DFT results

Within WC, cubic AuHfIn (F-43m, No. 216) is found to have an incompressibility of 128 GPa.
Within PET-OMat-S (machine-learned potential), tetragonal ordered Rb₀.₅Na₀.₅ZnP (P4mm, No. 99) (remark: without LO-TO splitting) is found to have an ω_max(Γ) of 287 1/cm.
cubic Cu₆NSi₂ (Fm-3m, No. 225) was studied in r2SCAN-L, where its calculated band gap equals 0.0 eV.
Within GGA-PBEsol, rhombohedral Al₇As₃P₄ (R3m, No. 160) is found to have an incompressibility of 80 GPa.
Within GGA-PBEsol, In3TiAl2Sb6 (Pmm2) is found to have a D_calc of 5.083 g/cc, an average nearest-neighbour interatomic distance of 2.714 Å, a lattice constant a of 4.477 Å, a b-axis lattice constant of 13.59 Å, a lattice constant c of 6.320 Å and an average nearest-neighbor distance at the 4-coordinate Ti site of 2.703 Å.
orthorhombic AlBaLi₂S₄ (I222, No. 23) was studied in GGA-PBEsol (remark: doubtful), where its room-temperature resistivity equals 359 μΩ·cm.
rhombohedral ordered Mg₀.₇₅Zn₀.₂₅Se₀.₂₅Te₀.₇₅ (R3m, No. 160) was studied in r²SCAN, where its D_calc equals 4.082 g/cc, its average nearest-neighbour interatomic distance equals 2.661 Å, its lattice constant a equals 4.412 Å and its average nearest-neighbor distance at the 4-coordinate Mg site equals 2.719 Å.
Within GGA-PBEsol, trigonal ordered Ba₀.₅Ca₀.₅LiP (P-3m1, No. 164) (remark: doubtful) is found to have a total (electronic + ionic) dielectric constant of 28.
Mg4Ga2AsPN8 (Pm) was studied in r²SCAN, where its conduction-band effective mass equals 0.28 m_e.
Within LDA, trigonal ordered Hf₀.₇₅Ti₀.₂₅P (P3m1, No. 156) is found to have a calculated band gap of 0.0 eV.
Within LDA, orthorhombic NbTaW (Imma, No. 74) is found to have a DOS near E_F (about ±0.2 eV) of 0.431 states/eV per atom.
rhombohedral ordered Mg₀.₂Cd₀.₂Hg₀.₆Se (R3m, No. 160) was studied in GGA-PBEsol, where its G_Hill equals 14.34 GPa, its isotropic Young's modulus in the Voigt–Reuss–Hill (VRH) scheme equals 39.30 GPa, its elastic tensor component C11 equals 75.86 GPa, its elastic tensor component C12 equals 41.79 GPa, its elastic tensor component C13 equals 35.41 GPa and its elastic tensor component C33 equals 76.23 GPa.
Within HISS, monoclinic LaLuNb₂O₈ (Cm, No. 8) (ε_biax = +2% in the (001) plane, all other strains zero) is found to have a calculated band gap of 5.0 eV.
Within AM05, rhombohedral Bi₆O₁₂W (R-3, No. 148) is found to have an atomic volume of 15 Å³/atom.
Within r²SCAN, cubic CdLa₃O (Pm-3m, No. 221) (uniaxial strain ∥ [110]: +1%) is found to have a D_calc of 6.857 g/cc, an average nearest-neighbour interatomic distance of 2.752 Å, a shortest La–neighbor distance in the first coordination shell of 2.536 Å, a maximum first-shell bond length around lanthanum of 2.551 Å and an average transverse strain of -0.259 %.
Within HSE, rhombohedral C₃Ga₄ (R-3m, No. 166) (biaxially strained by -1.6% in the (0001) plane) (remark: without LO-TO splitting) is found to have an ω_max(Γ) of 697 1/cm.
Within PET-OMat-S (machine-learned potential), tetragonal Ag₂Al₄MoNb (P-4m2, No. 115) is found to have a G_Hill of 54.18 GPa, an isotropic Young's modulus in the Voigt–Reuss–Hill (VRH) scheme of 142.0 GPa, an elastic tensor component C11 of 177.3 GPa, an elastic tensor component C12 of 143.4 GPa, an elastic tensor component C13 of 78.12 GPa and an elastic tensor component C33 of 178.8 GPa.
In5GaSb6 (P31m) was studied in r²SCAN, where its atomic volume equals 34 Å³/atom.
Within r²SCAN, rhombohedral ordered Cd₀.₆Hg₀.₄S₀.₂Te₀.₈ (R3m, No. 160) is found to have a wavenumber of the lowest-lying optical phonon at the Brillouin zone centre (negative if imaginary) of 16.18 1/cm.
Within r²SCAN, orthorhombic Ir₃Li₃Si₂SnTi₃ (Imm2, No. 44) is found to have a highest Γ-point phonon frequency of the simulation cell of 487.6 1/cm and an energy relative to the composition-weighted average of LiTiIrSn and LiTiIrSi in their F-43m forms of 12.83 meV per atom.
Within GGA-PBEsol, trigonal Al₅As₃GaP₃ (P3m1, No. 156) is found to have a polycrystalline transverse sound velocity of 3.539 km/s and a Debye temperature (elastic) of 421.4 K.
Within SevenNet-l3i5 (machine-learned potential), tetragonal In₂N₇Sc₂Y₃ (I4/mmm, No. 139) (remark: doubtful: the cell is unstable against strain in DFT) is found to have an incompressibility of 160 GPa.
Within HISS, B20 CoSi (P213) (+1.5% uniaxial strain along [111]) is found to have an atomic volume of 10 Å³/atom.
Within r²SCAN, monoclinic Li₂O₄RhTl (P2/m, No. 10) is found to have an average nearest-neighbor distance at the 6-coordinate Tl site of 2.275 Å.
Within GGA-PBEsol, InGa2AlAs4 (Amm2) is found to have a calculated minimum vertical band gap of 0.309 eV.
Within MACE-MPA-0 (machine-learned potential), monoclinic Cl₂La₂OS₃Sn₂ (Pm, No. 6) is found to have a wavenumber of the lowest-lying optical phonon at the Brillouin zone centre (negative if imaginary) of 34.37 1/cm.
Within r²SCAN, tetragonal CaP₂RhRu (I-4m2, No. 119) is found to have a ρ_0λ along c of 15.44 10⁻¹⁶ Ω m².
Within r²SCAN, monoclinic Ba₄BrI₄P (C2/m, No. 12) (biaxially strained by -0.8% in the (100) plane) (remark: without LO-TO splitting) is found to have an ω_max(Γ) of 198 1/cm.
Within r2SCAN+D3(BJ)-ATM, Sr3VAsO8 (R3m) is found to have a wavenumber of the lowest-lying optical phonon at the Brillouin zone centre (negative if imaginary) of -52.03 1/cm, an average high-frequency dielectric constant of 3.388, a n_∞ (orientational average) of 1.841 and a birefringence (n_e − n_o) of 0.015.
hexagonal NbS (niobium monosulfide) (P6₃/mmc, No. 194) (initial structure: wurtzite) was studied in GAM, where its average v_F equals 3.465 10⁵ m/s, its Drude plasma energy ħω_p averaged over directions equals 5.369 eV, its ħω_p,ab equals 4.417 eV, its ħω_p,c equals 6.889 eV, its ρ_0λ averaged over transport directions equals 8.327 10⁻¹⁶ Ω m² and its ρ_0λ within the basal plane equals 11.02 10⁻¹⁶ Ω m².
Within r2SCAN0+SOC, rhombohedral ordered Rb₀.₅Li₀.₅Br (R-3m, No. 166) is found to have a calculated band gap of 6.2 eV.
tetragonal Au₃Cu (I4/mmm, No. 139) (biaxially strained by -1.2% in the (100) plane) was studied in GGA-PBEsol (remark: without LO-TO splitting), where its ω_max(Γ) equals 169 1/cm.